## NaAg3HfTe4 (#215)
r2SCAN meta-GGA results
density: 5.85 g/cm³
energy above competing phases: 8 meV/atom
cohesive energy: 3.37 eV/atom

## Ge7Si25 (#1)
r2SCAN meta-GGA results
density: 3.04 g/cm³
energy above competing phases: 6 meV/atom
cohesive energy: 4.49 eV/atom

## Ba2MgAg3Bi4 (#115)
r²SCAN+rVV10 results
density: 8.25 g/cm³
cohesive energy: 3.15 eV/atom
states at Fermi level: 0.11 per eV per atom

## Ba2GaGeN (#11)
r²SCAN+rVV10 results
density: 5.39 g/cm³
energy above competing phases: -38 meV/atom
cohesive energy: 4.06 eV/atom